{"compound": "disordered RuO2 layer on Ru(0001), with 3.8 OH per nm² (a model of ruthenium's native oxide), carrying the product of O-H* + Mo(NMe2)4 → O-Mo(NMe2)3* + HNMe2", "system": "reaction Mo(NMe2)3* + H2 → MoH(NMe2)2* + HNMe2, 1.57 nm² cell", "method": "r²SCAN+rVV10", "remark": "one patch of a glass that a learned potential made; the precursor's own reaction is doubtful", "H–N separation at the saddle point for the bond that forms [Å]": 1.40, "Mo–H separation at the saddle point for the bond that forms [Å]": 1.94, "H-H separation in the transition state, bond broken in the reaction [Å]": 0.93, "Mo–N separation at the saddle point for the bond that breaks [Å]": 2.11, "lower bound on the imaginary frequency of the transition state [cm^-1]": 1072, "zero-point correction to the TS energy referenced to the separated reactants [eV]": 0.11}
{"compound": "OH-terminated amorphous InGaZnO₄ (6.9 OH nm⁻²)", "system": "reaction O-H* + Hf(NEtMe)4 → O-Hf(NEtMe)3* + HNEtMe (Hf(NEtMe)4 = tetrakis(ethylmethylamido)hafnium), 2.33 nm² of surface per supercell", "method": "r²SCAN+rVV10", "remark": "one patch of a glass that a learned potential made; other bonds change too; the slab has a lower form", "H–N separation at the saddle point for the bond that forms [Å]": 1.30, "Hf–O separation at the saddle point for the bond that forms [Å]": 2.91, "O–H separation at the saddle point for the bond that breaks [Å]": 1.19, "Hf–N separation at the saddle point for the bond that breaks [Å]": 2.18, "lower bound on the imaginary frequency of the transition state [cm^-1]": 664, "zero-point correction to the TS energy referenced to the separated reactants [eV]": 0.04}
{"compound": "bare TaN(100) (cubic, distorted)", "system": "reaction EtOH → OEt* + H* (by O-H scission, with the H going to the surface's N; EtOH = ethanol), 1.54 nm² of surface per supercell", "method": "r²SCAN+rVV10", "remark": "a structure isn't fully relaxed; the ideal slab's distortion is peculiar to this cell", "H–N separation at the saddle point for the bond that forms [Å]": 1.34, "O–H separation at the saddle point for the bond that breaks [Å]": 1.21, "lower bound on the imaginary frequency of the transition state [cm^-1]": 1281}
{"compound": "clean TiN (100) facet", "system": "reaction C6H4N3* + H2 → benzotriazole + H* at a full inhibitor layer of benzotriazole (bound by benzotriazole → C6H4N3* + ½ H2; 5.0 per nm²), 1.78 nm² of surface per supercell", "method": "r²SCAN+rVV10", "H–N separation at the saddle point for the bond that forms [Å]": 1.34, "H-H separation in the transition state, bond broken in the reaction [Å]": 1.02, "N-Ti interatomic distance at the TS geometry (shorter of two bonds broken in the reaction) [Å]": 2.07, "nitrogen–titanium distance in the transition state for the longer of the two such bonds broken in the reaction [Å]": 2.44, "lower bound on the imaginary frequency of the transition state [cm^-1]": 1171, "zero-point correction to the TS energy referenced to the separated reactants [eV]": 0.09}
{"compound": "OH-terminated amorphous HfO₂ (6.7 OH nm⁻²)", "system": "reaction O-H* + Mo(NtBu)2(NMe2)2 → O-Mo(NtBu)(NHtBu)(NMe2)2* (Mo(NtBu)2(NMe2)2 = bis(tert-butylimido)bis(dimethylamido)molybdenum), 2.39 nm² of surface per supercell", "method": "r²SCAN+rVV10", "remark": "one patch of a glass that a learned potential made", "H–N separation at the saddle point for the bond that forms [Å]": 1.28, "Mo–O separation at the saddle point for the bond that forms [Å]": 2.10, "O–H separation at the saddle point for the bond that breaks [Å]": 1.25, "lower bound on the imaginary frequency of the transition state [cm^-1]": 1054}
{"compound": "hydroxylated hexagonal La2O3(0001), with 10.0 OH per nm²", "system": "reaction C6H6N* + H* → aniline at a full inhibitor layer of aniline (bound by aniline + OH* → C6H6N* + H2O; 3.3 per nm²), 1.20 nm² cell", "method": "r²SCAN+rVV10", "remark": "the slab has a lower form; the surface has many forms, and lower ones may exist", "H–N separation at the saddle point for the bond that forms [Å]": 1.23, "O–H separation at the saddle point for the bond that breaks [Å]": 1.29, "N-La interatomic distance at the TS geometry (shorter of two bonds broken in the reaction) [Å]": 2.94, "nitrogen–lanthanum distance in the transition state for the longer of the two such bonds broken in the reaction [Å]": 3.04, "C–La separation at the saddle point for the bond that breaks [Å]": 3.23, "lower bound on the imaginary frequency of the transition state [cm^-1]": 854}
{"compound": "methylated amorphous SiO2 (a model of SiOCH), with 2.8 Si-CH3 and 1.4 OH per nm²", "system": "reaction O-H* + Si(NCO)4 → O-Si(NCO)3* + HNCO, 1.45 nm² cell", "method": "r²SCAN+rVV10", "remark": "one patch of a glass that a learned potential made; the slab may have a lower form", "H–N separation at the saddle point for the bond that forms [Å]": 1.44, "Si–O separation at the saddle point for the bond that forms [Å]": 1.76, "O–H separation at the saddle point for the bond that breaks [Å]": 1.08, "Si–N separation at the saddle point for the bond that breaks [Å]": 2.07, "lower bound on the imaginary frequency of the transition state [cm^-1]": 481, "zero-point correction to the TS energy referenced to the separated reactants [eV]": -0.05}
{"compound": "2×1 reconstruction of Si(100) with one OH and one H coadsorbed on each dimer and OH at the same end of every dimer in a row", "system": "reaction O-H* + HfCp(NMe2)3 → O-Hf(C5H5)(NMe2)2* + HNMe2 (HfCp(NMe2)3 = (cyclopentadienyl)tris(dimethylamido)hafnium), 1.18 nm² of surface per supercell", "method": "r²SCAN+rVV10", "H–N separation at the saddle point for the bond that forms [Å]": 1.34, "Hf–O separation at the saddle point for the bond that forms [Å]": 3.57, "O–H separation at the saddle point for the bond that breaks [Å]": 1.16, "Hf–N separation at the saddle point for the bond that breaks [Å]": 2.17, "lower bound on the imaginary frequency of the transition state [cm^-1]": 400, "zero-point correction to the TS energy referenced to the separated reactants [eV]": -0.03}